Computed values

* gaseous tetraisopropoxozirconium (Zr(OiPr)4), C atom (bonded to 3 H and C; one of 8 alike), isolated gas-phase molecule: r2SCAN+rVV10 d(C–H) 1.09 Å, C-C bond distance 1.52 Å
* polar orthorhombic (Pca21) Hf0.5Zr0.5O2 with Te on 12.5% of the cation sites, cell and ions relaxed to zero stress, single Hf14Zr14Te4O64 SQS cell: r2SCAN+rVV10 (remark: not checked against measurements) direction-averaged optical permittivity 5.16
* Rh in Fm-3m, No. 225, P trapped at a vacancy, exposed to P2 gas at 1 bar, equilibrium vacancy population, compound formation suppressed: r2SCAN+rVV10 on rescaled r2SCAN geometries (remark: not checked against measurements; it has a very soft mode at the vacancy, so its vibrations are rough; beyond the dilute limit, so only a formal value) common logarithm of the equilibrium P-to-host atom ratio in solid solution at 100 °C 17.2, common logarithm of the equilibrium P-to-host atom ratio in solid solution at 400 °C 8.5, common logarithm of the equilibrium P-to-host atom ratio in solid solution at 800 °C 4.5
* amorphous In-Ga-Zn-O (In:Ga:Zn = 1:1:4), O atom (bonded to 1 In, 1 Ga and 2 Zn; 3.47 Å from the defect) at interstitial H (charge +1; as a hydroxyl; nearest metals Zn at 2.5 Å, In at 2.6 Å, Ga at 2.7 Å, In at 2.8 Å and Zn at 2.9 Å): r2SCAN (remark: such values missed their lab check; a learned potential made the glass) ¹⁷O C_Q 3.30 MHz, quadrupolar asymmetry parameter ηQ 0.67
* MeOH adsorbed on bare hexagonal La2O3(0001), molecularly adsorbed at 0.83 per nm²: rev-vdW-DF2//r2SCAN+rVV10 (remark: at best metastable, as a reacted form is lower in r2SCAN+rVV10) ΔE_ads (negative means binding) -0.71 eV
* ZnO (zinc oxide), O_i center, charge +1, spin 1/2, about C1 symmetry, nucleus: O with 4 Zn at 1.93 to 1.99 Å, 2.7 Å from the atom with the most spin: r2SCAN on HSE06 geometries oxygen-17 quadrupole coupling constant (QCC) -1.13 MHz, spin density integrated over the atom's Voronoi cell 0.021 electrons
* hydroxylated α-Al2O3(0001) slab carrying 15.3 bridging OH groups per square nanometer of surface, O atom (in C2H6AlO3; bonded to H, O and Al; donating an H bond to O) of the adsorbed product of the step O-AlMe2* + O3 → O-AlMe(CH2-OOOH)* (earlier: AlMe3 monomer binds at O-H and loses Me as CH4), surface concentration Γ = 0.73 nm⁻²: PBEsol ΔSCF on r2SCAN+rVV10 geometries (remark: its lab check passed, but had no case like this; the product may have lower forms) O 1s XPS peak position on a binding-energy scale zeroed at the adsorbate-free surface's vacuum level and calibrated with one measured line 537.54 eV, O 1s binding energy shift relative to the substrate peak 3.20 eV
* AlN (aluminum nitride) in P63mc, No. 186, I1 stacking fault on (0001): HSE06 on r2SCAN geometries (remark: not checked against measurements) fault energy per unit area 116 mJ/m²
* Hf-site Ga near the a-HfO2/a-InGaZn4O7 interface, 7-coordinated site (all O) in amorphous HfO2, 3.8 Å away from interface 1: TASK (remark: one site in one model; a metastable level in HSE06; includes a wider rearrangement of the stack; not converged with the cell's size; its depth differs with its charge; the same calculation in HSE06 missed its lab check) trap energy ET − EV for the +1/0 transition, with respect to the a-InGaZn4O7 valence band 0.90 eV, trap energy ET − EV for the 0/-1 transition, with respect to the a-InGaZn4O7 valence band 0.12 eV
* amorphous In-Ga-Zn-O (In:Ga:Zn = 1:2:1), O atom (neighbours Ga at 1.86 Å (which has 3 O), Ga at 2.01 Å (5 O), In at 2.14 Å (6 O), Zn at 2.21 Å (5 O); 3.04 Å from the defect) at an O vacancy (charge +1; the missing O was bonded to 1 In, 2 Ga and 1 Zn; nearest metals Ga at 1.8 Å, In at 2.4 Å, Ga at 2.4 Å, Zn at 2.4 Å and Ga at 3.5 Å): r2SCAN (remark: not checked against measurements; a learned potential made the glass; this form is never the stable one in HSE06) ¹⁷O isotropic hyperfine coupling constant -43.3 MHz, smallest-magnitude principal value of the ¹⁷O hyperfine tensor -32.0 MHz, ¹⁷O hyperfine coupling Ayy (intermediate-magnitude principal value) -32.2 MHz, ¹⁷O HFC tensor principal value of greatest magnitude -65.7 MHz
* anatase TiO2 with 2 Al for Ti and 1 O vacancy in 8 formula units, lowest arrangement found, (001) film at +2% biaxial strain, space group P-1, the ideal anatase cell's axes a ≤ b, single domain at 0 K and fixed strain: PBEsol (remark: the same calculation in r2SCAN+rVV10 missed its lab check) isotropic average of the static dielectric tensor 17.8, out-of-plane static dielectric constant 16.3, static relative permittivity along the a axis 17.1, static relative permittivity along the b axis 19.6, total (ionic + electronic) dielectric constant in the c direction 16.6
* reaction SiCl3(O2CH)(g) → SiCl2(O2CH)(g) + Cl(g): CCSD(T)//ωB97X-D3(BJ) (remark: not checked against measurements) bond dissociation energy D_0 4.78 eV
* fcc Ir in Fm-3m, Zn migration by the vacancy mechanism, path: the lowest for long-range travel, on Ir's site, paired with a vacancy of Ir: r2SCAN (remark: the same calculation in PBEsol missed its lab check) lowest principal component of the activation elastic dipole tensor, transition state minus the orientation average of the ground state (positive if the crystal expands) -2.9 eV, middle principal value of the elastic dipole difference between the transition state and the orientational average of the ground state, positive for expansion 3.7 eV, largest principal value of the saddle-point elastic dipole tensor relative to the orientationally averaged ground-state dipole tensor (positive for lattice expansion) 15.3 eV
* Ta in Im-3m, No. 229, [-1-11] shear on (112) at fixed hydrostatic p = 8 GPa, other σij relaxed, σ and ε taken with respect to the unsheared state at p: r2SCAN (remark: past the first instability in r2SCAN) volumetric strain at a shear strain of 17.5% 0.8 %, volumetric strain at a shear strain of 19.5% 0.9 %, volumetric strain at a shear strain of 21% 1.0 %, volumetric strain at a shear strain of 22.8% 1.2 %, volumetric strain at a shear strain of 24.5% 1.3 %
* interstitial H near the interface of Si0.5Ge0.5 on Si(001) with the Si0.5Ge0.5 coherently strained, distance from interface 1 8.1 Å into Si0.5Ge0.5, charge +1 structure bonded to 1 Ge + 1 Si, charge -1 structure bonded to 1 Si: HSE06 (remark: one site in one model; a metastable level; this method missed its lab check) energy of the +1/0 transition level relative to the valence-band edge of Si0.5Ge0.5 0.56 eV, EC − Et (+1/0, Si0.5Ge0.5) 0.18 eV, ε(+1/0) − E_VBM, Si 1.07 eV, (+1/0) charge transition level below the CBM of Si 0.06 eV
* alpha-cristobalite SiO2 (101) surface carrying 4.9 × 10¹⁴ single silanols/cm², band of the Si-O stretch of OH bonded to Si (mixed with the bend of OH bonded to Si; motion of the slab's own bonds; 4 modes per cell) at the reacting site before the step O-H* + Si(nPr)(OMe)3 → O-Si(nPr)(OMe)2* + MeOH, cell area 1.6 nm²: r2SCAN+rVV10 (remark: such values missed their lab check in r2SCAN+rVV10) harmonic frequency ω of the band's lowest-frequency mode 890 cm^-1, highest harmonic frequency in the band 922 cm^-1, harmonic wavenumber for polarization perpendicular to the surface 921 cm^-1, harmonic frequency ω as probed by a surface-parallel IR field 903 cm^-1
* Si27C18O45H54 model of organosilicate glass (SiCOH) with a methyl-to-silicon ratio of 2:3, reaction Si-CH3 + H2O → Si-OH + CH4 of one molecule with one Si-CH3 bond, after reaction at a single typical site (originally: bond length 1.84 Å, attacked Si with 3 O and 1 C neighbors, departing C with 3 H and 1 Si at 109°, 110° and 113° to the bond): r2SCAN+rVV10 (remark: the glass is a bond-switching model) distance from the molecule-derived O to the attacked Si site 1.63 Å
* Al_Ga+F near the a-SiO2/a-InGaZnO4 interface (model 2), in the amorphous InGaZnO4, 2.3 Å away from interface 1: HSE06 (remark: one site in one model; its depth differs with its charge; this method missed its lab check) isotropic HFCC (17O) of the atom with the largest spin population, charge state +2 -51.4 MHz
* bare TiN(100), tricarbonyl(trimethylenemethane)ruthenium adsorbed on a full inhibitor layer of hexafluoroacetylacetone (enol) (bound by Hhfac → C5HO2F6* + ½ H2; 2.8 per nm²), less one molecule per cell,, 1.78 nm² cell, gas at 10 Pa: transition-state theory on r2SCAN+rVV10 (remark: not checked against measurements; its electronic state is in doubt; with estimated vibrations) common logarithm of the fraction of sites occupied by the intact molecule at equilibrium at 250 °C, disregarding reactions -6.6
* an isolated pair of neutral Se and Rb atoms, lowest electronic state found, relative to the separate atoms: scalar-relativistic MP2 (remark: not checked against measurements) interaction energy at a separation of 1.4 Å 34.29 eV, interaction energy at a separation of 1.5 Å 23.45 eV, interaction energy at a separation of 1.6 Å 16.23 eV, interaction energy at a separation of 1.8 Å 7.358 eV, interaction energy at a separation of 2 Å 2.607 eV, interaction energy at a separation of 2.2 Å 0.053 eV
* the gas-phase ion-pair formation e⁻ + BMe2(SiCl3) → BMe(SiCl3)⁺ + CH3⁻ + e⁻: ωB97M-V//ωB97X-D3(BJ) (remark: not checked against measurements) thermodynamic energy threshold E_thr at 0 K 11.24 eV
* surface reaction CH3CH2OH_ads → CH2CH2OH_ads + H_ads on single-crystal Cu(111): rev-vdW-DF2 length of the breaking C-H bond in the transition state 1.72 Å, rigid-slab imaginary frequency at the first-order saddle point, given as a positive number 878 cm^-1, net Bader charge of the adsorbate at the transition state -0.22 e, zero-point energy correction to the forward activation energy -0.17 eV
* WC (tungsten carbide) in P-6m2, No. 187, free-standing 1.21 nm diameter [2-1-10] nanowire, 32-atom W16C16 repeat unit, axial transport at 300 K, atomic-sphere projection: r2SCAN (remark: magnetic here, unlike the bulk, perhaps spuriously; functionals differ widely on its moments; its moments gain little, and may vanish with more k-points) fraction of the ballistic conductance carried by undercoordinated atoms 77.0 %
* adsorbate-free Ru(0001), C atom (in C2H6FSi; bonded to 3 H and Si; one of 2 alike) of reacted SiMe3F (split into C2H6FSi (on Ru) and CH3 (on Ru)), surface concentration Γ = 0.99 nm⁻²: RPBE ΔSCF on r2SCAN+rVV10 geometries (remark: its lab check passed, but had no case like this; other products may be lower) C 1s core-level binding energy relative to EF (calibrated against one experimental peak) 283.77 eV